{"formula": "ScV3Ru4", "sg": "P4/mmm", "xc": "optB88-vdW", "density of states within about 0.2 eV of the Fermi level [states/eV per atom]": 1.168}
{"formula": "CuYTe2", "sg": "R3m", "xc": "rev-vdW-DF2", "remark": "without LO-TO splitting", "highest zone-center phonon [cm⁻¹]": 220}
{"formula": "Ag2TeBr6", "sg": "R-3", "xc": "HSE06+D3", "lattice constant a [Å]": 7.085, "lattice constant c [Å]": 18.86, "density [g/cm³]": 4.999, "mean distance to the nearest neighbour [Å]": 2.732, "mean distance from Ag to its 6 nearest neighbours [Å]": 2.917}
{"formula": "La2PtGe3", "sg": "Pmm2", "xc": "r2SCAN+SOC", "volume [Å³ per atom]": 23.3}
{"formula": "Zn3Al", "sg": "P6_3/mmc", "xc": "DFT (PBEsol)", "formation energy [eV per atom]": 0.05}
{"formula": "ordered Sn0.75Ge0.25O2", "sg": "P-4m2", "xc": "DFT (PBEsol)", "formation energy [eV per atom]": -1.63}
{"formula": "Cs2Au2Te5Se", "sg": "C2", "xc": "DFT (r2SCAN)", "density [g/cm³]": 5.877, "mean distance to the nearest neighbour [Å]": 2.841, "lattice constant a [Å]": 7.132, "lattice constant b [Å]": 13.51, "lattice constant c [Å]": 8.323, "β of the conventional cell [°]": 104.0}
{"formula": "MgGaAlO4", "sg": "Imma", "xc": "DD-r2SCANH", "computed band gap [eV]": 7.63}
{"formula": "KAg3TiSe4", "sg": "P-43m", "xc": "DFT (PBEsol)", "formation energy [eV per atom]": -0.65}
{"formula": "ordered AgBr0.5I1.5", "sg": "Pm", "xc": "DFT (LDA)", "density of states within about 0.4 eV of the Fermi level [states/eV per atom]": 0.575}
{"formula": "ordered InSb0.25P0.75", "sg": "Cm", "xc": "DFT (PBEsol)", "volume [Å³ per atom]": 27.5}
{"formula": "Zr2GaSi2", "sg": "C2/c", "xc": "PET-OMat-S (machine-learned potential)", "volume [Å³ per atom]": 17.2}
{"formula": "AuCd-type MoPt", "xc": "DFT (LDA)", "volume [Å³ per atom]": 14.6}
{"formula": "MgScYAl", "sg": "F-43m", "xc": "PET-OMAD-S (machine-learned potential)", "remark": "without LO-TO splitting", "highest zone-center phonon [cm⁻¹]": 257}
{"formula": "Ta4Nb5", "sg": "P-3m1", "xc": "DFT (PBEsol)", "volume [Å³ per atom]": 17.6}
{"formula": "FePd2Cu", "sg": "P4/mmm", "case": "+1.5% uniaxial strain along [001]", "xc": "hybrid DFT (HSE06)", "remark": "doubtful: the cells may be in different spin or electronic states, so their differences needn't come from the stated change", "lowest optical phonon at the zone centre (negative if imaginary) [cm⁻¹]": -134.2}
{"formula": "V3Ru", "sg": "Cmcm", "xc": "mBEEF", "density of states within about 0.2 eV of the Fermi level [states/eV per atom]": 0.531}
{"formula": "Sr2ScNbO6", "sg": "R-3", "xc": "N12", "computed smallest direct gap [eV]": 3.119}
{"formula": "Ni2AuIn", "sg": "P4/mmm", "case": "on the lattice of Pd2AuIn", "xc": "r2SCAN-L", "density of states within about 0.2 eV of the Fermi level [states/eV per atom]": 0.463, "largest spin moment on one atom [μB]": 0.000}
{"formula": "MoNiSi", "sg": "Imma", "xc": "PET-OMat-S (machine-learned potential)", "formation energy [eV per atom]": -0.47}
{"formula": "BaCdSn2Te4", "sg": "P2/m", "xc": "mBEEF", "computed band gap [eV]": 0.00}
{"formula": "RaBe2AsP", "sg": "Cmcm", "xc": "r2SCAN+SOC", "remark": "doubtful: it includes the strain energy of another functional's geometry", "formation energy [eV per atom]": -0.75}
{"formula": "LiHgSeI", "sg": "R3m", "xc": "PET-OMat-S (machine-learned potential)", "volume [Å³ per atom]": 31.9}
{"formula": "HgMg3Te2Se2", "sg": "Cmm2", "xc": "MS0", "remark": "doubtful", "hole mass (harmonic mean over directions) [m_e]": 0.338}